DFT results

Formula & Symmetry & Functional & Magnetic moment [μB per atom] \\
\hline
AgInTeSe & Cc, No. 9 & r2SCAN+rVV10 & 0.00 \\